| Compound | Symmetry | System | Functional | Remark | Result |
|---|---|---|---|---|---|
| CuSrGe | I41md | (100)-oriented surface, 8.6 Å film | optB88-vdW | - | DOS within ~0.2 eV of EF 0.568 states/eV per atom |
| TaSnPtS6 | Cm | sheet, 2 layers | rVV10 | - | DOS within ~0.2 eV of EF 0.367 states/eV per atom |
| Mn5Nb4Zr | P4/mmm | (110)-oriented surface, 8.6 Å film | LDA | - | DOS within ~0.2 eV of EF 0.978 states/eV per atom; spin polarization ratio near the Fermi energy -27.53 %; largest local magnetic moment (spin contribution) 1.540 μ_B |
| GaNiTi4N2 | P-6m2 | - | HSE06 | - | DOS within ~0.2 eV of EF 0.440 states/eV per atom |
| Rh2ScSi2 | I4/mmm | (100)-oriented surface, 7.9 Å film | r2SCAN | - | DOS within ~0.2 eV of EF 0.488 states/eV per atom |
| Ti6ZrGe4 | R-3m | (0001)-oriented surface, 21.1 Å film | r²SCAN+SOC | - | DOS within ~0.2 eV of EF 0.991 states/eV per atom |
| In2AgSr | R-3m | (11-20)-oriented surface, 7.0 Å film | r2SCAN | - | DOS within ~0.2 eV of EF 0.537 states/eV per atom |
| Y3Se2S2 | C2/m | (001)-oriented surface, 20.4 Å film | PBEsol | - | DOS within ~0.2 eV of EF 0.266 states/eV per atom |
| Sn3CuAu | P-1 | - | HSEsol | - | DOS within ~0.2 eV of EF 0.361 states/eV per atom |
| Au5Ta | C2/m | - | SCAN+rVV10 | - | DOS within ~0.2 eV of EF 0.427 states/eV per atom |
| Ru2RhPt | P4mm | (110) surface, 3.8 Å film | r2SCAN | - | DOS within ~0.2 eV of EF 1.449 states/eV per atom |
| CaIrIn2 | Cmcm | (001) surface, 8.0 Å film | PBEsol | - | DOS within ~0.2 eV of EF 0.519 states/eV per atom |
| hcp Ni | P63/mmc | (10-11) surface, 5.6 Å film | PBEsol | - | DOS within ~0.2 eV of EF 1.950 states/eV per atom; spin polarization ratio near the Fermi energy -82.87 %; largest local magnetic moment (spin contribution) 0.706 μ_B |
| CuPt5 | C2/m | (110)-oriented surface, 10.7 Å film | WC | - | DOS within ~0.2 eV of EF 1.331 states/eV per atom |
| MoW6 | C2/m | (110)-oriented surface, 8.7 Å film | PBEsol | - | DOS within ~0.2 eV of EF 0.792 states/eV per atom |
| AgPt5Mg6 | P2/m | (001)-oriented surface, 20.5 Å film | r²SCAN+D3(BJ) | - | DOS within ~0.2 eV of EF 0.259 states/eV per atom |
| Ti2Si | P-62m | (10-10)-oriented surface, 5.9 Å film | GAM | - | DOS within ~0.2 eV of EF 1.672 states/eV per atom |
| ordered In0.8Ga0.2Te | Immm | (001)-oriented surface, 10.8 Å film | r2SCAN | - | DOS within ~0.2 eV of EF 0.390 states/eV per atom |
| ZnPdLa2 | P21/m | (100)-oriented surface, 11.1 Å film | r²SCAN+SOC | - | DOS within ~0.2 eV of EF 1.064 states/eV per atom |
| Pd2ZrMg | Fm-3m | (110)-oriented surface, 9.2 Å film | r²SCAN+D3(BJ)-ATM | doubtful | DOS within ~0.2 eV of EF 0.653 states/eV per atom |
| CuGe2As3 | Imm2 | (010)-oriented surface, 11.8 Å film | LDA | - | DOS within ~0.2 eV of EF 0.203 states/eV per atom |
| Mn2ErGe2 | I4/mmm | (100)-oriented surface, 3.9 Å film | r2SCAN | - | DOS within ~0.2 eV of EF 0.804 states/eV per atom; spin polarization ratio near the Fermi energy -52.44 %; largest local magnetic moment (spin contribution) 3.872 μ_B |
| SrCd2Ge2 | I4/mmm | (100) surface, 6.7 Å film | PBEsol | - | DOS within ~0.2 eV of EF 0.480 states/eV per atom |
| GaCo8 | I4/mmm | (001)-oriented surface, 7.0 Å film | PBEsol | - | DOS within ~0.2 eV of EF 1.125 states/eV per atom; spin polarization ratio near the Fermi energy -68.43 %; largest local magnetic moment (spin contribution) 1.774 μ_B |
| YMg2Sr | P4/mmm | (110)-oriented surface, 13.9 Å film | r²SCAN+SOC | - | DOS within ~0.2 eV of EF 1.105 states/eV per atom |
| B2 neptunium monotelluride | - | (110)-oriented surface, 7.8 Å film | PBEsol | - | DOS within ~0.2 eV of EF 3.733 states/eV per atom; spin polarization ratio near the Fermi energy 93.29 %; largest local magnetic moment (spin contribution) 4.216 μ_B |
| FePt (iron platinum) | C2/m | (100)-oriented surface, 13.0 Å film | vdW-DF2 | - | DOS within ~0.2 eV of EF 0.795 states/eV per atom; spin polarization ratio near the Fermi energy -59.12 %; largest local magnetic moment (spin contribution) 3.003 μ_B |
| Co2Fe3Mn2 | - | (110) film, about 11 Å thick (on the ordered crystal's own axes) | EV93 | - | DOS within ~0.2 eV of EF 1.164 states/eV per atom; spin polarization ratio near the Fermi energy 5.65 %; largest local magnetic moment (spin contribution) 2.608 μ_B |
| Ga2Ni4Y2Sr | C2/m | - | LDA | - | DOS within ~0.2 eV of EF 0.625 states/eV per atom |
| VCr2Mn | I4/mmm | (100) surface, 6.0 Å film | PBEsol | doubtful | DOS within ~0.2 eV of EF 1.150 states/eV per atom; spin polarization ratio near the Fermi energy -9.45 %; largest local magnetic moment (spin contribution) 1.485 μ_B |
| Zr8CN2 | C2/m | (001) surface, 14.6 Å film | r2SCAN | - | DOS within ~0.2 eV of EF 0.841 states/eV per atom |
| GaCuPdLa | R3m | - | HSE12s | - | DOS within ~0.2 eV of EF 0.581 states/eV per atom; average Fermi velocity 4.858 10⁵ m/s |